Simulation summary

the third transition state in the aqueous cleavage of the Si-Ge bond of SiH2(OH)-GeH3 (a cluster model of SiGe) by NH2O⁻, 3 further explicit waters, etchant at 1 mol/L, associative path; at this point: H transfer by B3LYP-D4/C-PCM → length of the Si–Ge bond to the leaving group 4.106 Å, imaginary-mode frequency ν_i (magnitude) 1365 cm⁻¹
SiF3-Ge(SiH3)3 SiGe cluster at the third intermediate of aqueous F⁻ cleavage of its Si-Ge bond, 3 further explicit waters, etchant at 1 mol/L, associative path; at this point: with the bond broken and a new group on the center by B3LYP-D4/C-PCM → length of the Si–Ge bond to the leaving group 5.310 Å, interatomic distance between Si and O in the new bond 1.709 Å, angle between the newly formed bond and the leaving-group bond 37 degrees
intermediate in the aqueous oxidation of the Si-Ge bond of Si(GeH3)2(OH)-GeH3 (a cluster model of SiGe) by H2O2 with F⁻, 3 further explicit waters, etchant at 1 mol/L, its parts already together, multistep oxidation; at this point: adduct by B3LYP-D4/C-PCM → length of the Si–Ge bond to the leaving group 2.401 Å
second transition structure along the aqueous pathway for H3O⁺-assisted Si–Ge scission by HF in SiGe modeled as a Si(GeH3)2(OH)-GeH3 cluster, 3 further explicit waters, etchant at 1 mol/L, its parts already together, associative path; at this point: Si-Ge breaks and H transfer by B3LYP-D4/C-PCM → length of the Si–Ge bond to the leaving group 3.249 Å, imaginary-mode frequency ν_i (magnitude) 53 cm⁻¹